Computed values

According to transition-state theory on r2SCAN+rVV10, the reaction O-H* + SiHCl3 → O-SiHCl2* + HCl (first ligand exchange) on amorphous InGaZnO4 with 6.9 OH per nm² (1.16 nm² cell) (remark: this method missed its lab check on barriers; a higher saddle may lie on the way; one patch of a glass that a learned potential made; other bonds change too) has a common logarithm of the rate coefficient in s⁻¹ for reaction from the adsorbed state at T = 100 °C of -0.4, a common logarithm of the rate coefficient in s⁻¹ for reaction from the adsorbed state at T = 200 °C of 2.5, a common logarithm of the rate coefficient in s⁻¹ for reaction from the adsorbed state at T = 300 °C of 4.5 and a common logarithm of the rate coefficient in s⁻¹ for reaction from the adsorbed state at T = 400 °C of 5.8. At the r2SCAN ΔSCF level, the nearest metal to an H on metal at an O vacancy holding one H (charge +1) in amorphous In-Ga-O with In:Ga = 3:1 (remark: not checked against measurements; a learned potential made the glass; without the cell's charged background, about 0.2 eV higher per unit of positive charge; some sites aren't minima in HSE06; some sites include a lasting rearrangement of the glass) shows an avg. ΔBE(Ga 2p) (10 Ga sites, vs. mean Ga BE of the defect-free film) of 0.17 eV, a Ga 2p BE shift vs. the defect-free film's Ga mean (lowest of 10 Ga sites) of -0.11 eV, a Ga 2p chemical shift with respect to the average Ga 2p binding energy in the defect-free film, highest of 10 sites where that atom is gallium of 0.48 eV, a chemical shift of the Ga 2p binding energy with respect to its average in the defect-free film, averaged over the 7 Ga atoms bound to 3 O and 1 H of 0.18 eV and a chemical shift of the Ga 2p binding energy with respect to its average in the defect-free film, averaged over the 3 Ga atoms bound to 4 O and 1 H of 0.15 eV. At the optB88-vdW//rev-vdW-DF2 level, I stripping from SiI₃N(C(CH₃)(NCH(CH₃)₂))(CH(CH₃)₂)* to SiI₂N(C(CH₃)(NCH(CH₃)₂))(CH(CH₃)₂)* + I* on NiSi(010) with Ni/Si termination (axes b < a < c) (remark: not checked against measurements; the surface itself rearranges; a lower, chelated state may have been missed) shows an energy of reaction with all species adsorbed separately of -2.22 eV. According to HSE06+D3(BJ)//r2SCAN+rVV10, Re/Si(100)-p(2×2) (single adatom, clean surface with buckled dimers) (including any reaction with the surface) (remark: the same calculation in r2SCAN+rVV10 missed its lab check; an atom lies within the surface; it reacts with the surface, and a lower structure may well be missing) has an energy required to remove the adatom from the surface to vacuum as a free atom of 7.05 eV. At the TASK level, near-interface V_O, amorphous Al₂O₃ on 1L MoS₂ (1.5 Å into the amorphous Al2O3 from interface 1) (remark: one site in one model; one charge is only metastable; the same calculation in HSE06 missed its lab check) shows a (+1/0) charge transition level above the VBM of monolayer MoS₂ of 2.06 eV. At the binary-encounter-Bethe (BEB) theory on G0W0 levels//ωB97X-D3(BJ) level, gaseous SiCl(NH2) (name: amidochlorosilicon) (remark: not checked against measurements) shows a total ionization cross section at an incident electron energy of 70 eV of 9.72 Å², a total ionization cross section at an incident electron energy of 100 eV of 9.20 Å², a total ionization cross section at an incident electron energy of 200 eV of 7.02 Å², a total ionization cross section at an incident electron energy of 500 eV of 3.99 Å² and a total ionization cross section at an incident electron energy of 1000 eV of 2.39 Å². According to ωB97X-D3(BJ), gaseous La(NMe2)3 (name: tris(dimethylamido)lanthanum) has a Hirshfeld partial charge on lanthanum of 0.87 e and a net Hirshfeld charge of each dimethylamido group of -0.29 e. At the RPBE on rescaled r2SCAN geometries level, O at a vacancy trap on the Ta sublattice of Ta₅N₆ in P6₃/mcm, #193 (the lowest of the inequivalent Ta sites, O next to 2 Ta and 4 N, including the vacancy's formation, O taken from O2 gas, removed Ta referred to the pure element) (remark: not checked against measurements; the real crystal is probably full of vacancies, unlike this ideal one; a site further from the vacancy may bind it more) shows an E_sol (no ZPE) of 0.99 eV and a ΔE_sol (with r2SCAN ZPE correction) of 1.05 eV.